Simulation summary

PBE gives vacancy-ordered double perovskite SnRb$_{2}$Br$_{6}$ (Fm$\bar{3}$m) (on the lattice of Rb2SnCl6) a birefringence Δn (n$_{e}$ − n$_{o}$) of 0.000.